| Formula | System | Functional | Remark | Result |
|---|---|---|---|---|
| amorphous 1:3:2 indium-gallium-zinc oxide | O atom (bonded to 3 In and 1 Zn; 3.48 Å from the defect) at interstitial H (charge +1; as a hydroxyl; nearest metals Zn at 2.4 Å, Zn at 2.5 Å, In at 2.6 Å, Zn at 2.7 Å and Zn at 3.0 Å) | r²SCAN | not checked against measurements; a learned potential made the glass; without the cell's charged background, about 0.2 eV higher per unit of positive charge; with the core hole its sign may differ | initial-state O 1s core-level shift (CLS) from the mean O binding energy in the defect-free film -0.40 eV; ΔE$_B$(O 1s, initial state) with respect to the same site in the defect-free cell 0.25 eV |
| non-crystalline InGaZnO$_4$ | O atom (bonded to 1 In, 1 Ga and 1 Zn; 2.20 Å from the defect) at interstitial H (charge -1; as a hydroxyl; nearest metals Ga at 2.5 Å, Ga at 2.5 Å, Ga at 2.8 Å, Ga at 2.9 Å and In at 3.0 Å) | r²SCAN | not checked against measurements; a learned potential made the glass; metals trap two of the electrons, and in HSE06 such forms are almost never as stable as charge +1; includes a lasting rearrangement of the glass; without the cell's charged background, about 0.2 eV higher per unit of positive charge; with the core hole its sign may differ | initial-state O 1s core-level shift (CLS) from the mean O binding energy in the defect-free film 0.19 eV; ΔE$_B$(O 1s, initial state) with respect to the same site in the defect-free cell 0.22 eV |
| a-In-Zn-O (cation ratio In:Zn = 1:1) | O atom (bonded to 4 In; 3.31 Å from the defect) at interstitial H (charge -1; as a hydroxyl; nearest metals In at 2.3 Å, In at 2.7 Å, Zn at 2.8 Å, In at 2.8 Å and Zn at 3.0 Å) | r²SCAN | not checked against measurements; a learned potential made the glass; it may ionize in a larger cell; metals trap two of the electrons, and in HSE06 such forms are almost never as stable as charge +1; includes a lasting rearrangement of the glass; without the cell's charged background, about 0.2 eV higher per unit of positive charge; with the core hole its sign may differ | initial-state O 1s core-level shift (CLS) from the mean O binding energy in the defect-free film 0.48 eV; ΔE$_B$(O 1s, initial state) with respect to the same site in the defect-free cell -0.16 eV |
| amorphous 3:1:2 indium-gallium-zinc oxide | O atom (neighbours Ga at 1.87 Å (which has 4 O), In at 2.21 Å (5 O), In at 2.34 Å (5 O), In at 2.52 Å (6 O); 2.53 Å from the defect) at an O vacancy holding one H (charge +1; as H on metal; the missing O was bonded to 2 In, 1 Ga and 1 Zn; nearest metals Zn at 2.0 Å, In at 2.1 Å, Ga at 2.3 Å, In at 2.5 Å and Zn at 3.2 Å) | r²SCAN | not checked against measurements; a learned potential made the glass; without the cell's charged background, about 0.2 eV higher per unit of positive charge; with the core hole its sign may differ | initial-state O 1s core-level shift (CLS) from the mean O binding energy in the defect-free film 0.53 eV; ΔE$_B$(O 1s, initial state) with respect to the same site in the defect-free cell 0.57 eV |
| a-In-Zn-O (cation ratio In:Zn = 1:5) | O atom (bonded to 4 Zn; 2.98 Å from the defect) at an O vacancy (charge 0; the missing O was bonded to 4 Zn; nearest metals Zn at 1.4 Å, Zn at 1.7 Å, Zn at 2.1 Å, Zn at 2.5 Å and Zn at 3.6 Å) | r²SCAN | not checked against measurements; a learned potential made the glass; with the core hole its sign may differ | initial-state O 1s core-level shift (CLS) from the mean O binding energy in the defect-free film 0.52 eV; ΔE$_B$(O 1s, initial state) with respect to the same site in the defect-free cell 0.40 eV |
| a-In-Ga-O (cation ratio In:Ga = 3:1) | O atom (bonded to 4 In; 3.97 Å from the defect) at interstitial H (charge -1; as a hydroxyl; nearest metals In at 2.6 Å, In at 2.7 Å, In at 2.8 Å, In at 2.9 Å and In at 3.1 Å) | r²SCAN | not checked against measurements; a learned potential made the glass; it may ionize in a larger cell; metals trap two of the electrons, and in HSE06 such forms are almost never as stable as charge +1; without the cell's charged background, about 0.2 eV higher per unit of positive charge; with the core hole its sign may differ | initial-state O 1s core-level shift (CLS) from the mean O binding energy in the defect-free film 0.10 eV; ΔE$_B$(O 1s, initial state) with respect to the same site in the defect-free cell 0.04 eV |
| non-crystalline Ga$_2$O$_3$ | O atom (bonded to 3 Ga; 3.65 Å from the defect) at an O vacancy (charge +2; the missing O was bonded to 3 Ga; nearest metals Ga at 2.4 Å, Ga at 2.4 Å, Ga at 3.0 Å, Ga at 3.2 Å and Ga at 3.5 Å) | r²SCAN | not checked against measurements; a learned potential made the glass; includes a lasting rearrangement of the glass; without the cell's charged background, about 0.2 eV higher per unit of positive charge; with the core hole its sign may differ | initial-state O 1s core-level shift (CLS) from the mean O binding energy in the defect-free film -0.69 eV; ΔE$_B$(O 1s, initial state) with respect to the same site in the defect-free cell -0.37 eV |
| amorphous 2:1:1 indium-gallium-zinc oxide | O atom (bonded to 1 Ga and 2 Zn; 3.65 Å from the defect) at interstitial H (charge -1; as H on metal; nearest metals Zn at 1.6 Å, Zn at 1.7 Å, In at 2.6 Å, Ga at 2.9 Å and Zn at 3.2 Å) | r²SCAN | not checked against measurements; a learned potential made the glass; usually not the lowest form at this charge; includes a lasting rearrangement of the glass; without the cell's charged background, about 0.2 eV higher per unit of positive charge; with the core hole its sign may differ | initial-state O 1s core-level shift (CLS) from the mean O binding energy in the defect-free film -0.19 eV; ΔE$_B$(O 1s, initial state) with respect to the same site in the defect-free cell -0.13 eV |
| amorphous In-Ga-Zn oxide (In:Ga:Zn = 2:2:1) | O atom (bonded to 3 Ga; 3.77 Å from the defect) at interstitial H (charge -1; as H on metal; nearest metals Zn at 1.6 Å, In at 1.9 Å, In at 3.0 Å, Zn at 3.3 Å and Zn at 3.3 Å) | r²SCAN | not checked against measurements; a learned potential made the glass; usually not the lowest form at this charge; includes a lasting rearrangement of the glass; without the cell's charged background, about 0.2 eV higher per unit of positive charge; with the core hole its sign may differ | initial-state O 1s core-level shift (CLS) from the mean O binding energy in the defect-free film 0.70 eV; ΔE$_B$(O 1s, initial state) with respect to the same site in the defect-free cell 0.15 eV |
| amorphous In-Ga oxide (In:Ga = 1:2) | O atom (bonded to 1 In and 3 Ga; 2.81 Å from the defect) at an O vacancy holding one H (charge +1; as H on metal; the missing O was bonded to 1 In and 3 Ga; nearest metals Ga at 2.1 Å, Ga at 2.1 Å, In at 2.2 Å, Ga at 2.4 Å and Ga at 3.2 Å) | r²SCAN | not checked against measurements; a learned potential made the glass; without the cell's charged background, about 0.2 eV higher per unit of positive charge; with the core hole its sign may differ | initial-state O 1s core-level shift (CLS) from the mean O binding energy in the defect-free film 0.47 eV; ΔE$_B$(O 1s, initial state) with respect to the same site in the defect-free cell 0.13 eV |
| a-In-Zn-O (cation ratio In:Zn = 2:1) | O atom (bonded to 3 In and 1 Zn; 3.78 Å from the defect) at an O vacancy holding two H (charge 0; as two H on metals; the missing O was bonded to 2 In and 2 Zn; nearest metals In at 2.1 Å, Zn at 2.2 Å, Zn at 2.3 Å, In at 2.3 Å and Zn at 3.3 Å) | r²SCAN | not checked against measurements; a learned potential made the glass; with the core hole its sign may differ | initial-state O 1s core-level shift (CLS) from the mean O binding energy in the defect-free film -0.02 eV; ΔE$_B$(O 1s, initial state) with respect to the same site in the defect-free cell 0.09 eV |
| amorphous In-Ga-Zn oxide (In:Ga:Zn = 10:1:1) | O atom (bonded to 2 In and 1 Ga; 2.67 Å from the defect) at interstitial H (charge -1; as H on metal; nearest metals In at 1.8 Å, In at 1.9 Å, Ga at 3.1 Å, Ga at 3.3 Å and In at 3.3 Å) | r²SCAN | not checked against measurements; a learned potential made the glass; usually not the lowest form at this charge; includes a lasting rearrangement of the glass; without the cell's charged background, about 0.2 eV higher per unit of positive charge; with the core hole its sign may differ | initial-state O 1s core-level shift (CLS) from the mean O binding energy in the defect-free film 0.29 eV; ΔE$_B$(O 1s, initial state) with respect to the same site in the defect-free cell -0.02 eV |
| amorphous In-Ga-Zn oxide (In:Ga:Zn = 1:1:2) | O atom (bonded to 1 In, 1 Ga and 1 Zn; 2.69 Å from the defect) at interstitial H (charge +1; as a hydroxyl; nearest metals Zn at 2.3 Å, Zn at 2.5 Å, Ga at 2.5 Å, In at 2.9 Å and Ga at 3.0 Å) | r²SCAN | not checked against measurements; a learned potential made the glass; without the cell's charged background, about 0.2 eV higher per unit of positive charge; with the core hole its sign may differ | initial-state O 1s core-level shift (CLS) from the mean O binding energy in the defect-free film -0.11 eV; ΔE$_B$(O 1s, initial state) with respect to the same site in the defect-free cell 0.15 eV |
| amorphous 4:1:1 indium-gallium-zinc oxide | O atom (bonded to 2 In, 1 Ga and 1 Zn; 3.52 Å from the defect) at interstitial H (charge -1; as a hydroxyl; nearest metals In at 2.6 Å, In at 2.6 Å, Zn at 2.7 Å, In at 2.8 Å and In at 2.8 Å) | r²SCAN | not checked against measurements; a learned potential made the glass; metals trap two of the electrons, and in HSE06 such forms are almost never as stable as charge +1; without the cell's charged background, about 0.2 eV higher per unit of positive charge; with the core hole its sign may differ | initial-state O 1s core-level shift (CLS) from the mean O binding energy in the defect-free film -0.01 eV; ΔE$_B$(O 1s, initial state) with respect to the same site in the defect-free cell 0.00 eV |
| amorphous HfO$_2$ sandwiched between TaN(001) electrodes with 4.8 additional O atoms/nm² | model's only O atom bonded to five Hf in the amorphous HfO2 in a stack | PBEsol on r²SCAN geometries | atoms' shifts narrowly missed their lab check; one small model of the interface; the stack has a lower, rebuilt form; the shift's zero is unsure by a few tenths of an eV | initial-state O 1s binding-energy shift (relative to the mean line 3 to 5.5 Å from the metal in the amorphous HfO2) 0.33 eV |
| amorphous 5:1:6 indium-gallium-zinc oxide | O atom (bonded to 1 In and 3 Zn; 3.40 Å from the defect) at an O vacancy holding one H (charge -1; as H on metal; the missing O was bonded to 1 In, 1 Ga and 2 Zn; nearest metals Zn at 1.9 Å, Ga at 1.9 Å, In at 2.2 Å, Zn at 2.3 Å and Zn at 3.4 Å) | r²SCAN | not checked against measurements; a learned potential made the glass; it may ionize in a larger cell; metals trap two of the electrons, and in HSE06 such forms are almost never as stable as charge +1; without the cell's charged background, about 0.2 eV higher per unit of positive charge; with the core hole its sign may differ | initial-state O 1s core-level shift (CLS) from the mean O binding energy in the defect-free film 0.33 eV; ΔE$_B$(O 1s, initial state) with respect to the same site in the defect-free cell -0.10 eV |
| amorphous 1:4:1 indium-gallium-zinc oxide | O atom (bonded to 1 In and 2 Ga; 2.68 Å from the defect) at an O vacancy (charge +2; the missing O was bonded to 1 In and 2 Ga; nearest metals Ga at 2.1 Å, Ga at 2.3 Å, Ga at 2.5 Å, In at 2.9 Å and Ga at 2.9 Å) | r²SCAN | not checked against measurements; a learned potential made the glass; without the cell's charged background, about 0.2 eV higher per unit of positive charge; with the core hole its sign may differ | initial-state O 1s core-level shift (CLS) from the mean O binding energy in the defect-free film 0.62 eV; ΔE$_B$(O 1s, initial state) with respect to the same site in the defect-free cell 0.14 eV |
| Si(001)–HfSiO$_4$ interface | model's only O atom bonded to two Hf in the amorphous HfSiO4 in a stack | PBEsol on HSE06 geometries | atoms' shifts narrowly missed their lab check; one small model of the interface | oxygen 1s core-level binding-energy shift (initial state) from the average over the amorphous HfSiO$_4$ interior -0.60 eV |
| amorphous 1:2:1 indium-gallium-zinc oxide | O atom (bonded to 1 Ga and 3 Zn; 2.85 Å from the defect) at an O vacancy (charge 0; the missing O was bonded to 1 In, 1 Ga and 1 Zn; nearest metals Ga at 1.6 Å, Zn at 1.8 Å, In at 2.0 Å, Zn at 3.4 Å and Ga at 3.5 Å) | r²SCAN | not checked against measurements; a learned potential made the glass; with the core hole its sign may differ | initial-state O 1s core-level shift (CLS) from the mean O binding energy in the defect-free film 0.65 eV; ΔE$_B$(O 1s, initial state) with respect to the same site in the defect-free cell 0.18 eV |
| amorphous 1:3:6 indium-gallium-zinc oxide | O atom (bonded to 3 Ga; 2.83 Å from the defect) at an O vacancy holding one H (charge -1; as H on metal; the missing O was bonded to 1 Ga and 3 Zn; nearest metals Ga at 1.7 Å, Zn at 2.0 Å, Zn at 2.7 Å, Zn at 3.1 Å and Zn at 3.2 Å) | r²SCAN | not checked against measurements; a learned potential made the glass; it may ionize in a larger cell; metals trap two of the electrons, and in HSE06 such forms are almost never as stable as charge +1; without the cell's charged background, about 0.2 eV higher per unit of positive charge; with the core hole its sign may differ | initial-state O 1s core-level shift (CLS) from the mean O binding energy in the defect-free film 0.69 eV; ΔE$_B$(O 1s, initial state) with respect to the same site in the defect-free cell -0.07 eV |
| a-In-Ga-O (cation ratio In:Ga = 1:5) | O atom (bonded to 1 In and 2 Ga; 2.79 Å from the defect) at an O vacancy holding two H (charge 0; as two H on metals; the missing O was bonded to 1 In and 3 Ga; nearest metals Ga at 2.1 Å, Ga at 2.1 Å, In at 2.3 Å, Ga at 2.8 Å and In at 3.5 Å) | r²SCAN | not checked against measurements; a learned potential made the glass; with the core hole its sign may differ | initial-state O 1s core-level shift (CLS) from the mean O binding energy in the defect-free film -0.12 eV; ΔE$_B$(O 1s, initial state) with respect to the same site in the defect-free cell -0.10 eV |
| amorphous In-Ga-Zn oxide (In:Ga:Zn = 2:3:1) | O atom (of a hydroxyl; neighbours Ga at 2.00 Å (which has 4 O), In at 2.28 Å (5 O), Zn at 2.37 Å (5 O); H at 0.974 Å; 0.97 Å from the defect) at interstitial H (charge +1; as a hydroxyl; nearest metals Ga at 2.4 Å, Zn at 2.8 Å, In at 2.8 Å, In at 3.4 Å and In at 3.5 Å) | r²SCAN | not checked against measurements; a learned potential made the glass; without the cell's charged background, about 0.2 eV higher per unit of positive charge; with the core hole its sign may differ | initial-state O 1s core-level shift (CLS) from the mean O binding energy in the defect-free film 1.43 eV; ΔE$_B$(O 1s, initial state) with respect to the same site in the defect-free cell 1.89 eV |
| a-Ga-Zn-O (cation ratio Ga:Zn = 1:2) | O atom (bonded to 2 Ga and 2 Zn; 2.78 Å from the defect) at an O vacancy holding two H (charge +2; as one H on metal and a hydroxyl; the missing O was bonded to 2 Ga and 1 Zn; nearest metals Ga at 1.8 Å, Ga at 1.9 Å, Zn at 2.3 Å, Zn at 2.7 Å and Zn at 3.6 Å) | r²SCAN | not checked against measurements; a learned potential made the glass; without the cell's charged background, about 0.2 eV higher per unit of positive charge; with the core hole its sign may differ | initial-state O 1s core-level shift (CLS) from the mean O binding energy in the defect-free film 0.29 eV; ΔE$_B$(O 1s, initial state) with respect to the same site in the defect-free cell 0.28 eV |
| amorphous In-Ga-Zn oxide (In:Ga:Zn = 2:1:2) | O atom (bonded to 1 In, 1 Ga and 1 Zn; 1.82 Å from the defect) at an O vacancy holding two H (charge +2; as one H on metal and a hydroxyl; the missing O was bonded to 1 In, 1 Ga and 2 Zn; nearest metals Zn at 1.8 Å, Zn at 2.0 Å, Ga at 2.2 Å, In at 2.9 Å and Zn at 3.3 Å) | r²SCAN | not checked against measurements; a learned potential made the glass; without the cell's charged background, about 0.2 eV higher per unit of positive charge; with the core hole its sign may differ | initial-state O 1s core-level shift (CLS) from the mean O binding energy in the defect-free film 0.65 eV; ΔE$_B$(O 1s, initial state) with respect to the same site in the defect-free cell 0.24 eV |
| amorphous 5:1:3 indium-gallium-zinc oxide | O atom (neighbours Zn at 1.94 Å (which has 4 O), In at 2.16 Å (6 O), In at 2.17 Å (6 O), In at 2.23 Å (6 O)), defect-free, quenched sample 4 | r²SCAN | not checked against measurements; a learned potential made the glass | initial-state O 1s core-level shift (CLS) from the mean O binding energy in the defect-free film 0.11 eV |
| a-In-Ga-O (cation ratio In:Ga = 2:1) | O atom (neighbours Ga at 1.84 Å (which has 4 O), In at 2.13 Å (5 O), In at 2.23 Å (5 O); 2.42 Å from the defect) at interstitial H (charge -1; as H on metal; nearest metals In at 1.9 Å, In at 2.0 Å, In at 2.4 Å, Ga at 2.7 Å and Ga at 3.2 Å) | r²SCAN | not checked against measurements; a learned potential made the glass; usually not the lowest form at this charge; without the cell's charged background, about 0.2 eV higher per unit of positive charge; with the core hole its sign may differ | initial-state O 1s core-level shift (CLS) from the mean O binding energy in the defect-free film -0.84 eV; ΔE$_B$(O 1s, initial state) with respect to the same site in the defect-free cell -0.71 eV |
| amorphous 1:1:4 indium-gallium-zinc oxide | O atom (bonded to 1 Ga and 2 Zn; to 1 In, 1 Ga and 2 Zn without the defect; 2.81 Å from the defect) at interstitial H (charge -1; as a hydroxyl; nearest metals In at 2.4 Å, Zn at 2.5 Å, In at 2.6 Å, Zn at 2.6 Å and Ga at 3.5 Å) | r²SCAN | not checked against measurements; a learned potential made the glass; it may ionize in a larger cell; metals trap two of the electrons, and in HSE06 such forms are almost never as stable as charge +1; without the cell's charged background, about 0.2 eV higher per unit of positive charge; with the core hole its sign may differ | initial-state O 1s core-level shift (CLS) from the mean O binding energy in the defect-free film -0.69 eV; ΔE$_B$(O 1s, initial state) with respect to the same site in the defect-free cell -0.62 eV |